DFT-r2SCAN gives Ba4Sb3As (P1, no. 1) a volume of 38.8 Å^3/atom. DFT-r2SCAN predicts that NiCo3Al2 (P4/mmm, no. 123) (remark: doubtful) has a volume of 11.3 Å^3/atom. DFT-r2SCAN gives CaMnOS (Cmc2_1, no. 36) (remark: not the ground state) a volume of 18.4 Å^3/atom. DFT-PBEsol gives MgCd4BeS3Te3 (Cm, no. 8) a volume of 26.6 Å^3/atom.